First-principles data

When ordered Sc0.5Al0.5N (10-10) (R-3m) (film 5.2 angstroms in thickness) is calculated with DFT-PBE (remark: doubtful: it includes the strain energy of another functional's geometry), the surface energy γ is 2.88 J/m^2.

We ran DFT-PBE on PTaC2 (11-20) (R3m) (film 6.1 angstroms in thickness) (remark: doubtful: it includes the strain energy of another functional's geometry) and found that its surface energy γ is 1.19 J/m^2.

We ran DFT (LDA) on the (10-11) surface of MgAl4 (R-3m) (7.6 Å film) (remark: doubtful: it includes the strain energy of another functional's geometry) and found that its surface energy γ is 1.03 J/m^2.

We ran DFT-r2SCAN on MoN (10-10) (P6_3/mmc) (film 12.4 angstroms in thickness) (remark: doubtful: it includes the strain energy of another functional's geometry) and found that its surface energy γ is 2.23 J/m^2.

When TiSnSe (11-20) (P3m1) (film 8.4 angstroms in thickness) is calculated with DFT-PBE (remark: doubtful: it includes the strain energy of another functional's geometry), the surface energy γ is 0.82 J/m^2.

When Ir2Co (100) (Immm) (film 6.7 angstroms in thickness) is calculated with DFT-PBE (remark: doubtful: it includes the strain energy of another functional's geometry), the surface energy γ is 2.67 J/m^2.

When Ru5Ni (100) (Pmn2_1) (film 4.1 angstroms in thickness) is calculated with PET-OMat-S (machine-learned potential), the surface energy γ is 2.87 J/m^2.

When ordered Hf0.5Ti0.5S2 (010) (Pc) (film 6.2 angstroms in thickness) is calculated with DFT-PBE, the surface energy γ is 0.19 J/m^2.

When V3RuCo2Si3 (100) (Imm2) (film 3.9 angstroms in thickness) is calculated with MACE-MPA-0 (machine-learned potential), the surface energy γ is 1.54 J/m^2.

We ran optB88-vdW on Ti6CN5 (010) (C2/m) (film 13.6 angstroms in thickness) (remark: doubtful: it includes the strain energy of another functional's geometry) and found that its surface energy γ is 3.03 J/m^2.

When Zr2RuFeSe2 (11-20) (R3m) (film 8.4 angstroms in thickness) is calculated with PBE+U (remark: doubtful: it includes the strain energy of another functional's geometry), the surface energy γ is 1.24 J/m^2.

When the (100) surface of ZrGeO4 (I-4m2) (5.8 Å film) is calculated with DFT-PBE, the surface energy γ is 0.70 J/m^2.

We ran DFT-PBEsol on the (110) surface of rock-salt InP (Fm-3m) (5.9 Å film) (remark: doubtful: it includes the strain energy of another functional's geometry) and found that its surface energy γ is 0.88 J/m^2. Experimentally, InP (F-43m) has a surface energy of 0.86 J/m² (single crystal, (110) face, indentation bend fracture).

When chalcopyrite CuGaSe2 (110) (film 5.9 angstroms in thickness) is calculated with PET-OMAD-S (machine-learned potential), the surface energy γ is 0.35 J/m^2.

When Sc2O3 (0001) (R-3c) (film 9.4 angstroms in thickness) is calculated with DFT-r2SCAN (remark: doubtful: it includes the strain energy of another functional's geometry), the surface energy γ is 1.58 J/m^2.

When WSi3C4 (11-20) (P3m1) (film 7.8 angstroms in thickness) is calculated with PET-MAD-S 1.6 (machine-learned potential), the surface energy γ is 2.61 J/m^2.

We ran DFT (LDA) on SrAlGe (11-20) (P-6m2) (film 10.8 angstroms in thickness) (remark: doubtful: it includes the strain energy of another functional's geometry) and found that its surface energy γ is 0.98 J/m^2.

We ran DFT-PBEsol on B20 CoSi (001) (film 6.6 angstroms in thickness) and found that its surface energy γ is 2.25 J/m^2.

We ran PET-OMAD-S (machine-learned potential) on FeSi-type RuGe (001) (film 9.8 angstroms in thickness) and found that its surface energy γ is 1.88 J/m^2.

We ran DFT-PBE on VMnP (100) (P4/nmm) (film 3.5 angstroms in thickness) and found that its surface energy γ is 2.18 J/m^2.

When CaZnF4 (010) (Cmmm) (film 7.1 angstroms in thickness) is calculated with vdW-DF-cx, the surface energy γ is 0.62 J/m^2.

We ran PET-OMAD-S (machine-learned potential) on L12 AuTi3 (111) (film 9.3 angstroms in thickness) and found that its surface energy γ is 1.88 J/m^2.

When PdNi (11-20) (R-3m) (film 6.6 angstroms in thickness) is calculated with DFT-PBE (remark: doubtful: it includes the strain energy of another functional's geometry), the surface energy γ is 1.67 J/m^2.

We ran DFT-PBEsol on the (100) surface of SnSi2CGe2 (Imm2) (7.7 Å film) (remark: doubtful: it includes the strain energy of another functional's geometry) and found that its surface energy γ is 1.24 J/m^2.

We ran DFT-PBE on the (110) surface of TaRu2Al (P4/mmm) (4.4 Å film) (remark: doubtful: it includes the strain energy of another functional's geometry) and found that its surface energy γ is 2.32 J/m^2.

We ran DFT-PBE on ordered Sn0.5Ge0.5O2 (001) (I4_1/a) (film 10.9 angstroms in thickness) and found that its surface energy γ is 0.43 J/m^2.

We ran DFT-PBEsol on Co3Au (111) (Pm-3m) (film 6.3 angstroms in thickness) and found that its surface energy γ is 1.83 J/m^2.

We ran MACE-MPA-0+D3(BJ) (machine-learned potential) on the (100) surface of PbSbS2Br (C2/m) (20.5 Å film) and found that its surface energy γ is 0.39 J/m^2.

When 4H-Ag (0001) (film 7.2 angstroms in thickness) is calculated with DFT-PBE, the surface energy γ is 0.72 J/m^2. When Ag (Fm-3m) is measured, the mean surface energy is 1.1 J/m² (solid-vapour, at the melting point).

We ran PET-OMat-S (machine-learned potential) on the (11-20) surface of Hg2SSe (P3m1) (4.3 Å film) and found that its surface energy γ is 0.07 J/m^2.

We ran DFT-PBEsol on RuCoAl (001) (Cmcm) (film 8.5 angstroms in thickness) and found that its surface energy γ is 2.08 J/m^2.

When ordered Ta0.5Nb0.5N (11-20) (P-6m2) (film 4.4 angstroms in thickness) is calculated with DFT-PBE (remark: doubtful: it includes the strain energy of another functional's geometry), the surface energy γ is 2.53 J/m^2.